First-principles data

HSE gives an Ir substitutional on Si in β-silicon nitride (total magnetic moment 2 μB for q = -1 and 1 μB for q = -2) (remark: the spin is unsure) a transition level above valence band (-1/-2) of 3.96 eV and a transition level below conduction band (-1/-2) of 1.81 eV.